First-principles data

## amorphous Ga-Zn oxide (Ga:Zn = 1:2), Zn atom (bonded to 3 O; to 4 O without the defect; 2.84 Å from the defect) at interstitial H (charge -1; as a hydroxyl; nearest metals Zn at 2.5 Å, Zn at 2.6 Å, Ga at 2.7 Å, Zn at 2.7 Å and Ga at 2.7 Å)
DFT-r2SCAN results
remark: such values missed their lab check; a learned potential made the glass; metals trap two of the electrons, and in HSE06 such forms are almost never as stable as charge +1; includes a lasting rearrangement of the glass
C_Q(⁶⁷Zn): 48.7 MHz
η (EFG): 0.05

## amorphous gallium-zinc oxide (1:5 Ga:Zn), Zn atom (bonded to 4 O; 2.12 Å from the defect) at an O vacancy (charge +2; the missing O was bonded to 4 Zn; nearest metals Zn at 2.1 Å, Zn at 2.4 Å, Zn at 2.5 Å, Zn at 2.5 Å and Zn at 3.0 Å)
DFT-r2SCAN results
remark: such values missed their lab check; a learned potential made the glass
C_Q(⁶⁷Zn): -20.5 MHz
η (EFG): 0.68